First-principles data

We ran r2SCAN on a nearest-neighbor Ga_{Ge}–Si_{Ge} pair in argutite (germanium oxide) (lowest-energy structure taken separately for each charge) (remark: not checked against measurements) and found that its lowest eigenvalue of the elastic dipole tensor in charge state -1, with the Fermi level at the VBM (positive for lattice expansion) is -4.6 eV, its middle of the three eigenvalues of the elastic dipole P, charge state q = -1, Fermi level pinned at the VBM, P > 0 for expansion is -4.0 eV and its maximum eigenvalue of the elastic dipole tensor P_ij for q = -1 and E_F = E_VBM (positive = expansive) is -0.2 eV.

When a nearest-neighbor C_{Si}–Sc_{Si} pair in 4H-silicon carbide in P6_3mc, #186 (lowest-energy structure taken separately for each charge) is calculated with HSE06 (remark: not checked against measurements), the lowest eigenvalue of the elastic dipole tensor in charge state +1, with the Fermi level at the VBM (positive for lattice expansion) is -7.1 eV, the middle of the three eigenvalues of the elastic dipole P, charge state q = +1, Fermi level pinned at the VBM, P > 0 for expansion is -0.6 eV and the maximum eigenvalue of the elastic dipole tensor P_ij for q = +1 and E_F = E_VBM (positive = expansive) is 5.8 eV.

When Ba on Hf's site next to interstitial F in monoclinic HfO2 in P21/c (in its lowest form at each charge) is calculated with r2SCAN (remark: not checked against measurements), the lowest eigenvalue of the elastic dipole tensor in charge state -1, with the Fermi level at the VBM (positive for lattice expansion) is 15.0 eV, the middle of the three eigenvalues of the elastic dipole P, charge state q = -1, Fermi level pinned at the VBM, P > 0 for expansion is 28.5 eV and the maximum eigenvalue of the elastic dipole tensor P_ij for q = -1 and E_F = E_VBM (positive = expansive) is 40.5 eV.

When a nearest-neighbor Ge_{Ga}–N_{i} pair in hexagonal gallium(III) nitride (lowest-energy structure taken separately for each charge) is calculated with HSE06 (remark: the pair may not be bound; not checked against measurements), the lowest eigenvalue of the elastic dipole tensor in charge state +2, with the Fermi level at the VBM (positive for lattice expansion) is 12.3 eV, the middle of the three eigenvalues of the elastic dipole P, charge state q = +2, Fermi level pinned at the VBM, P > 0 for expansion is 14.6 eV and the maximum eigenvalue of the elastic dipole tensor P_ij for q = +2 and E_F = E_VBM (positive = expansive) is 22.1 eV.

We ran HSE06 on a nearest-neighbor Al_{Zn}–Al_{Zn} pair in zinc-blende ZnS in F-43m, #216 (lowest-energy structure taken separately for each charge) (remark: the pair may not be bound; not checked against measurements) and found that its lowest eigenvalue of the elastic dipole tensor in charge state +2, with the Fermi level at the VBM (positive for lattice expansion) is 2.7 eV, its middle of the three eigenvalues of the elastic dipole P, charge state q = +2, Fermi level pinned at the VBM, P > 0 for expansion is 2.9 eV and its maximum eigenvalue of the elastic dipole tensor P_ij for q = +2 and E_F = E_VBM (positive = expansive) is 3.0 eV.

When a nearest-neighbor C_{Al}–Cl_{O} pair in alpha-aluminium oxide in R-3c, #167 (lowest-energy structure taken separately for each charge) is calculated with r2SCAN (remark: not checked against measurements), the P_min (q = 0), lowest principal value of the elastic dipole tensor P_ij (P > 0 for expansion) is 14.5 eV, the middle principal value of the elastic dipole tensor P_ij at q = 0 (positive = expands the crystal) is 17.8 eV and the largest principal value of the elastic dipole tensor in charge state 0 (positive for lattice expansion) is 25.6 eV.

We ran DD-r2SCAN on a nearest-neighbor Be_{Al}–Mg_{Al} pair in wurtzite aluminum nitride in P6_3mc, #186 (lowest-energy structure taken separately for each charge) (remark: not checked against measurements) and found that its P_min (q = 0), lowest principal value of the elastic dipole tensor P_ij (P > 0 for expansion) is 2.7 eV, its middle principal value of the elastic dipole tensor P_ij at q = 0 (positive = expands the crystal) is 5.7 eV and its largest principal value of the elastic dipole tensor in charge state 0 (positive for lattice expansion) is 7.8 eV.

We ran r2SCAN on a nearest-neighbor V_{O}–V_{Si} pair in α-quartz silicon dioxide (lowest-energy structure taken separately for each charge) (remark: depends on the cell's size; not checked against measurements) and found that its lowest eigenvalue of the elastic dipole tensor in charge state -2, with the Fermi level at the VBM (positive for lattice expansion) is -31.2 eV, its middle of the three eigenvalues of the elastic dipole P, charge state q = -2, Fermi level pinned at the VBM, P > 0 for expansion is -16.7 eV and its maximum eigenvalue of the elastic dipole tensor P_ij for q = -2 and E_F = E_VBM (positive = expansive) is 5.3 eV.

We ran HSE06 on a vacancy of Ca next to interstitial F in CaF2 in Fm-3m (in its lowest form at each charge) (remark: the supercell may bias an open shell's anisotropy; not checked against measurements) and found that its P_min (q = 0), lowest principal value of the elastic dipole tensor P_ij (P > 0 for expansion) is 3.1 eV, its middle principal value of the elastic dipole tensor P_ij at q = 0 (positive = expands the crystal) is 7.9 eV and its largest principal value of the elastic dipole tensor in charge state 0 (positive for lattice expansion) is 9.1 eV.

When a nearest-neighbor Be_{Ga}–V_{O} pair in monoclinic gallia (lowest-energy structure taken separately for each charge) is calculated with r2SCAN (remark: not checked against measurements), the lowest eigenvalue of the elastic dipole tensor in charge state -1, with the Fermi level at the VBM (positive for lattice expansion) is -12.5 eV, the middle of the three eigenvalues of the elastic dipole P, charge state q = -1, Fermi level pinned at the VBM, P > 0 for expansion is -2.4 eV and the maximum eigenvalue of the elastic dipole tensor P_ij for q = -1 and E_F = E_VBM (positive = expansive) is 2.9 eV.

We ran HSE06 on the Ni_{Sn} defect in cassiterite (stannic oxide) (lowest-energy structure taken separately for each charge) (remark: the supercell may bias an open shell's anisotropy; not checked against measurements) and found that its lowest eigenvalue of the elastic dipole tensor in charge state -2, with the Fermi level at the VBM (positive for lattice expansion) is -0.1 eV, its middle of the three eigenvalues of the elastic dipole P, charge state q = -2, Fermi level pinned at the VBM, P > 0 for expansion is 0.1 eV and its maximum eigenvalue of the elastic dipole tensor P_ij for q = -2 and E_F = E_VBM (positive = expansive) is 3.9 eV.

We ran DD-r2SCAN on a nearest-neighbor C_{O}–Sc_{Hf} pair in HZO (HfZrO4) in Pc, #7 (ordered alloy, lowest-energy configuration for each charge state) (remark: the spin is unsure; not checked against measurements) and found that its lowest eigenvalue of the elastic dipole tensor in charge state +1, with the Fermi level at the VBM (positive for lattice expansion) is -0.2 eV, its middle of the three eigenvalues of the elastic dipole P, charge state q = +1, Fermi level pinned at the VBM, P > 0 for expansion is 6.4 eV and its maximum eigenvalue of the elastic dipole tensor P_ij for q = +1 and E_F = E_VBM (positive = expansive) is 8.5 eV.